[r2SCAN+rVV10 on rescaled r2SCAN geometries] TaN [#187], one Ar atom captured by the N monovacancy (remark: not checked against measurements; the small cell strains the interstitial, raising its energy; a lower, broken-up form of the interstitial isn't counted): log10 of the vacancy concentration per host atom required to trap 50% of the Ar at 100 °C = -106.1, log10 of the vacancy concentration per host atom required to trap 50% of the Ar at 400 °C = -58.6, log10 of the vacancy concentration per host atom required to trap 50% of the Ar at 800 °C = -36.6
[RPBE on rescaled r2SCAN geometries] Ti₂AlC [#194], one Ar atom captured by the Al monovacancy (remark: not checked against measurements): log10 of the vacancy concentration per host atom required to trap 50% of the Ar at 100 °C = -49.5, log10 of the vacancy concentration per host atom required to trap 50% of the Ar at 400 °C = -28.0, log10 of the vacancy concentration per host atom required to trap 50% of the Ar at 800 °C = -18.1